First-principles data

When unstrained CdO (cubic, Fm-3m) is measured, the smallest direct gap is 2.27 eV. According to HSE06 hybrid DFT, CdO (cadmium monoxide) [I4/m, tetragonal] (+3.6% [100] uniaxial strain) has a computed minimum direct band gap of 1.544 eV, an elastic strain energy of 4.684 meV atom⁻¹ and a uniaxial stress σ (positive in tension) of 2.349 GPa.
At the r2SCAN meta-GGA level, SnGe<sub>5</sub>P<sub>6</sub> [Cm, monoclinic] (under an applied pressure of 6 GPa) shows a density of states N(E) averaged over approximately E<sub>F</sub> ± 0.4 eV of 0.089 states/eV per atom.
According to DFT (PBEsol), Al<sub>2</sub>La<sub>6</sub>CO [Fm-3m, cubic] has a polycrystalline shear wave velocity of 2.649 km/s and a θ<sub>D</sub> from the mean sound velocity of 296.0 K.
According to DFT (PBEsol), GaZnSm<sub>2</sub> [P4/mmm, tetragonal] has a magnetic moment per atom of 2.98 μB/atom.
At the DFT (PBEsol) level, ZnBr3 [C2] (remark: doubtful) shows an electron effective mass m* of 1.42 mₑ.
According to vdW-DF3-opt2, Zn<sub>2</sub>PdBaSi [I4mm, tetragonal] has a volume of 20.5 A^3/atom.
At the DFT (PBEsol) level, PtV<sub>2</sub>HfS<sub>8</sub> [C2/m, monoclinic] (lattice parameters set to HfSn<sub>2</sub>PtS<sub>8</sub> values) shows a lowest Γ-point phonon frequency excluding acoustic modes (imaginary reported as negative) of -212.9 cm⁻¹.
At the CHGNet 0.3.0 (machine-learned potential) level, Fe<sub>2</sub>LaSi<sub>2</sub> [I4/mmm, tetragonal] shows a volume of 16.6 A^3/atom.